Simulation summary

According to DFT-r2SCAN, Pb3O2(TeO3) in Cmc21 has a cell volume per atom of 20 Å³/atom. At the r²SCAN with independent particles and HSE06's gap, where absorption reaches 1 per μm level, LiMg<sub>2</sub>TcN<sub>4</sub> in No. 33 (remark: by direct transitions alone, 0.09 eV above the indirect gap) shows a photon energy at which the absorption coefficient reaches 1 μm⁻¹ of 3.24 eV. At the r²SCAN+rVV10 level, Hg<sub>3</sub>Ge in No. 166 shows a solar absorption efficiency of a flat surface of 25 %, a plasmonic figure of merit −ε′/ε″ at 633 nm of 0.76 and a spectral reflectance at 633 nm of 75 %. According to DFT-r2SCAN, HfHgBi in No. 129 has a crystallographic density D<sub>x</sub> of 12.91 g/cm³, a formation energy ΔE<sub>cp</sub> relative to the most competing phases of 37 meV atom⁻¹, an atomisation energy per atom of 3.17 eV per atom and a density of states at the Fermi energy of 0.39 per eV per atom. According to phonons alone in r²SCAN, at 300 K, Mg7Bi in P-6m2 has a r2SCAN electron mean free path at room temperature of 8.4 nm. At the r²SCAN+rVV10 level, NaLaGeSe<sub>4</sub> in No. 4 shows a crystallographic density D<sub>x</sub> of 4.81 g/cm³, a formation energy ΔE<sub>cp</sub> relative to the most competing phases of 22 meV atom⁻¹ and an atomisation energy per atom of 4.19 eV per atom. At the DFT-r2SCAN level, GdCo<sub>2</sub>B<sub>2</sub>C in No. 139 shows a maximum magnetic moment on an individual atom of 6.91 μB, a saturation magnetic polarisation J<sub>s</sub> of 0.00 T and an abs(P(E<sub>F</sub>)) of 0.0 %. At the r²SCAN+rVV10 level, TaO<sub>2</sub>F in No. 9 shows a crystallographic density D<sub>x</sub> of 6.95 g/cm³, a formation energy ΔE<sub>cp</sub> relative to the most competing phases of 17 meV atom⁻¹ and an atomisation energy per atom of 6.99 eV per atom. At the r²SCAN+rVV10 with independent particles and HSE06's gap, where absorption reaches 1 per μm level, KNaTe<sub>3</sub> in No. 59 (remark: by direct transitions alone, 0.75 eV above the indirect gap) shows a photon energy at which the absorption coefficient reaches 1 μm⁻¹ of 1.58 eV. According to r²SCAN+rVV10, Tl<sub>4</sub>SrS<sub>3</sub> in No. 140 has a ΔE<sub>f</sub> of -0.9 eV per atom. At the DFT-PBEsol level, HfAuSi in Pnma shows a calculated band-gap energy of 0.0 eV. According to DFT-r2SCAN, KNb<sub>3</sub>O<sub>8</sub> in No. 63 has a clamped-ion dielectric permittivity ε(∞) of 3.88, a lowest optical phonon frequency of 55 1/cm, an ω<sub>max</sub>(Γ) with LO–TO splitting of 1000 1/cm, a maximum principal refractive index n<sub>max</sub> of 2.04 and a largest principal Born effective charge of Nb of 6.70 e. At the a learned potential, which relaxed it where DFT didn't level, La2YAl2 in P4/mbm shows an average atomic volume at the MLIP-relaxed geometry of 29.66 Å³/atom, a formation energy (MLIP relaxation, no DFT) of -0.338 eV per atom and a MLIP E<sub>hull</sub> (MLIP-relaxed structure) of 33 meV atom⁻¹. According to DFT-PBE, Tl<sub>2</sub>BaTe<sub>2</sub>O<sub>8</sub> in No. 166 has a cell volume per atom of 20 Å³/atom. At the DFT-r2SCAN level, NiCu<sub>2</sub>Zn in No. 123 shows a ΔE<sub>f</sub> of -0.1 eV per atom. According to r²SCAN+rVV10, Cs<sub>2</sub>BaHg<sub>2</sub>F<sub>4</sub> in No. 2 has a crystallographic density D<sub>x</sub> of 5.99 g/cm³ and an atomisation energy per atom of 3.49 eV per atom. According to DFT-PBEsol, Ca<sub>2</sub>YPbH<sub>4</sub> in No. 123 has an intrinsic (phonon-limited) resistivity along the easy transport direction at room temperature of 17.08 μΩ-cm, a resistivity anisotropy ρ<sub>max</sub>/ρ<sub>min</sub> of 1.84 and a resistivity of a square wire of width 8 nm at room temperature of 22.9 μΩ-cm. According to phonons alone in r²SCAN, at 300 K, La<sub>2</sub>PSe in No. 166 has a r2SCAN electron mean free path at room temperature of 9.9 nm. According to r²SCAN+rVV10, Ba<sub>4</sub>PdTe<sub>3</sub> in No. 229 (remark: without LO-TO splitting) has an ω<sub>max</sub>(Γ) of 118 1/cm. According to DFT-HSE06, MgTi<sub>2</sub>Ir<sub>2</sub>Sn<sub>2</sub> in No. 122 has a calculated band-gap energy of 1.6 eV. At the vdW-DF3-opt2 level, ScOCl in No. 59 shows a cell volume per atom of 18 Å³/atom. At the r²SCAN+rVV10 level, KHgBi in No. 187 shows a cell volume per atom of 37 Å³/atom. According to HSE06+D3, 3R-ZrCl<sub>2</sub> in No. 160 has a calculated direct gap E<sub>g</sub>^dir of 2.09 eV, a crystallographic density D<sub>x</sub> of 4.41 g/cm³ and a formation energy ΔE<sub>cp</sub> relative to the most competing phases of -111 meV atom⁻¹. According to r²SCAN+rVV10, Fe<sub>3</sub>Pt<sub>2</sub>Cu in No. 65 has a crystallographic density D<sub>x</sub> of 13.13 g/cm³, a formation energy ΔE<sub>cp</sub> relative to the most competing phases of 33 meV atom⁻¹, an atomisation energy per atom of 5.39 eV per atom and a density of states at the Fermi energy of 0.47 per eV per atom. At the DFT-r2SCAN level, LuAlCO in No. 156 shows a cell volume per atom of 13 Å³/atom. At the r²SCAN+rVV10 level, Zn<sub>2</sub>(NH<sub>2</sub>)F<sub>3</sub> in No. 7 shows a crystallographic density D<sub>x</sub> of 4.03 g/cm³ and an atomisation energy per atom of 3.54 eV per atom. According to DFT-HSE06, TeOF<sub>2</sub> in No. 63 has a calculated band-gap energy of 4.7 eV. At the DFT-r2SCAN level, double perovskite Cs2AgInF6 in Fm-3m shows a clamped-ion dielectric permittivity ε(∞) of 2.51, a lowest optical phonon frequency at Γ of 67 1/cm and an ω<sub>max</sub>(Γ) with LO–TO splitting of 492 1/cm. At the derived from perturbation theory for the dielectric response (r²SCAN) level, Cs3HfTe3I in P63 shows a maximum principal refractive index n<sub>max</sub> of 3.13 and a largest principal Born effective charge of Hf of 5.65 e. According to DFT-HSE06, Mg<sub>2</sub>CdAs<sub>2</sub> in No. 156 has a cell volume per atom of 22 Å³/atom. According to r²SCAN+rVV10, Li<sub>4</sub>Mg<sub>2</sub>Al<sub>5</sub>H<sub>5</sub> in No. 166 has a crystallographic density D<sub>x</sub> of 1.89 g/cm³, a formation energy ΔE<sub>cp</sub> relative to the most competing phases of 86 meV atom⁻¹, an atomisation energy per atom of 2.71 eV per atom and a density of states at the Fermi energy of 0.18 per eV per atom. According to r²SCAN+rVV10, KLi<sub>2</sub>BAs<sub>2</sub> in No. 139 (remark: without LO-TO splitting) has an ω<sub>max</sub>(Γ) of 1030 1/cm.